Computed values

According to scalar-relativistic r2SCAN, a pair of neutral Sc and Xe atoms in vacuum (lowest electronic state found) has an energy of the highest occupied orbital at an internuclear distance of 0.6 Å of -3.47 eV, an energy of the highest occupied orbital at an internuclear distance of 0.7 Å of -2.49 eV, an energy of the highest occupied orbital at an internuclear distance of 0.8 Å of -2.93 eV, an energy of the highest occupied orbital at an internuclear distance of 0.9 Å of -3.25 eV, an energy of the highest occupied orbital at an internuclear distance of 1 Å of -3.63 eV and an energy of the highest occupied orbital at an internuclear distance of 1.1 Å of -4.12 eV.